First-principles data

- hexagonal gallium chromium oxide (Ga2CrO5) (P63/mmc, no. 194): r²SCAN+U density 5.19 g/cm³, energy above competing phases 223 meV/atom, states at Fermi level 0.26 per eV per atom
- trigonal PdIn2SiSe6 (P31, no. 144): r²SCAN+rVV10 density 5.27 g/cm³, energy above competing phases 50 meV/atom, cohesive energy 3.59 eV/atom
- orthorhombic sulfur dioxide (SO2) (Aea2, no. 41): r²SCAN+rVV10 density 2.09 g/cm³, energy above competing phases -32 meV/atom, cohesive energy 3.99 eV/atom [measured: SO2 (phase not stated): density = 1.928 g/cm³ (82 K)]
- rhombohedral gadolinium tin oxide (Gd2SnO5) (R-3m, no. 166): r²SCAN+rVV10 density 8.30 g/cm³, energy above competing phases 222 meV/atom, cohesive energy 6.22 eV/atom
- Ir2CoAl (P4/mmm): r2SCAN density 14.79 g/cm³, energy above competing phases 82 meV/atom, cohesive energy 6.06 eV/atom, states at Fermi level 0.51 per eV per atom
- monoclinic ordered Mg0.6Zn0.4O (C2/m, no. 12): r2SCAN density 4.98 g/cm³, energy above competing phases 37 meV/atom, cohesive energy 4.63 eV/atom
- hexagonal scandium nitride (Sc7N) (P63/mmc, no. 194): r2SCAN density 3.18 g/cm³, energy above competing phases 11 meV/atom, cohesive energy 4.66 eV/atom, states at Fermi level 0.65 per eV per atom
- monoclinic palladium gold gallium oxide (Pd2AuGaO5) (P21/m, no. 11): r²SCAN+rVV10 density 8.54 g/cm³, energy above competing phases 42 meV/atom, cohesive energy 4.23 eV/atom, states at Fermi level 0.10 per eV per atom
- tetragonal Mg2Pd6Ag intermetallic (P42/mnm, no. 136): r2SCAN density 9.50 g/cm³, energy above competing phases 12 meV/atom, cohesive energy 3.85 eV/atom, states at Fermi level 0.38 per eV per atom
- orthorhombic TiVO4(NO3) (Pbca, no. 61): r²SCAN+rVV10 density 2.84 g/cm³, energy above competing phases 3 meV/atom, cohesive energy 5.44 eV/atom
- orthorhombic Mg3O2S (Cmcm, no. 63): r²SCAN+rVV10 density 2.95 g/cm³, energy above competing phases 81 meV/atom, cohesive energy 4.87 eV/atom
- Fe3CoAs4 (P21/m): r2SCAN density 7.96 g/cm³, energy above competing phases 55 meV/atom, cohesive energy 3.89 eV/atom, states at Fermi level 0.20 per eV per atom
- triclinic BaFe2O3(OH)2·7H2O (P-1, no. 2): r²SCAN+U+rVV10 density 2.63 g/cm³, energy above competing phases 53 meV/atom
- Mg6As (R-3): r2SCAN density 2.45 g/cm³, energy above competing phases 233 meV/atom, cohesive energy 1.93 eV/atom, states at Fermi level 0.36 per eV per atom
- TcAu2Tl5 (P4/nmm): r2SCAN density 12.34 g/cm³, energy above competing phases 84 meV/atom, cohesive energy 2.90 eV/atom, states at Fermi level 0.49 per eV per atom
- monoclinic scandium rhodium boride (Sc3RhB2) (Cm, no. 8): r2SCAN density 4.84 g/cm³, energy above competing phases 50 meV/atom, cohesive energy 5.75 eV/atom, states at Fermi level 0.42 per eV per atom
- monoclinic indium boride (In2B3) (C2/m, no. 12): r2SCAN density 5.53 g/cm³
- monoclinic SbB2CO6 (P21/c, no. 14): r²SCAN+rVV10 density 2.66 g/cm³, energy above competing phases 135 meV/atom, cohesive energy 5.87 eV/atom
- RuSi2O6 (P21): r2SCAN density 3.75 g/cm³, cohesive energy 5.95 eV/atom
- CBi (P-3m1), no spin: r²SCAN+rVV10 density 7.83 g/cm³, cohesive energy 5.08 eV/atom, states at Fermi level 0.074 per eV per atom
- orthorhombic CsNa2YBi2 intermetallic (Pmc21, no. 26): r2SCAN density 4.89 g/cm³, energy above competing phases 107 meV/atom, cohesive energy 2.56 eV/atom
- tetragonal BeSiSb2 (I-42d, no. 122): r²SCAN+rVV10 density 4.79 g/cm³, cohesive energy 3.53 eV/atom
- orthorhombic strontium magnesium aluminum nitride (Sr2MgAlN3) (P212121, no. 19): r2SCAN density 4.28 g/cm³, energy above competing phases 24 meV/atom, cohesive energy 4.39 eV/atom
- AlSi2Bi (C2/m): r²SCAN+rVV10 density 5.25 g/cm³, energy above competing phases 90 meV/atom, cohesive energy 3.89 eV/atom, states at Fermi level 0.22 per eV per atom
- CoNi2B3 (Cmcm): r2SCAN density 7.40 g/cm³, energy above competing phases 6 meV/atom, cohesive energy 5.69 eV/atom, states at Fermi level 0.33 per eV per atom
- tetragonal Ta2RhZn intermetallic (P4/nmm, no. 129), spin-unpolarized: r2SCAN density 13.91 g/cm³, cohesive energy 5.99 eV/atom, states at Fermi level 0.708 per eV per atom
- triclinic potassium sodium boride (K2Na3B3) (P-1, no. 2): r2SCAN density 1.14 g/cm³, energy above competing phases 98 meV/atom, cohesive energy 2.90 eV/atom, states at Fermi level 0.40 per eV per atom
- tetragonal Ba3P2F4 (P4/mmm, no. 123): r2SCAN density 4.30 g/cm³, energy above competing phases 89 meV/atom, cohesive energy 4.86 eV/atom
- SrGePN3 (I-4): r2SCAN density 3.85 g/cm³, energy above competing phases 211 meV/atom, cohesive energy 4.57 eV/atom
- monoclinic Pd5C3Bi (C2, no. 5): r2SCAN density 10.01 g/cm³, energy above competing phases 29 meV/atom, cohesive energy 5.17 eV/atom, states at Fermi level 0.40 per eV per atom
- orthorhombic hafnium nickel silicide (Hf3Ni2Si3) (Cmcm, no. 63): r2SCAN density 10.16 g/cm³, energy above competing phases -1 meV/atom, cohesive energy 6.20 eV/atom, states at Fermi level 0.40 per eV per atom [measured: density = 9.97 g/cm³ (orthorhombic, X-ray density, X-ray diffraction)]
- triclinic VMnIn2 intermetallic (P-1, no. 2): r2SCAN density 7.02 g/cm³, energy above competing phases 34 meV/atom, cohesive energy 3.27 eV/atom, states at Fermi level 0.52 per eV per atom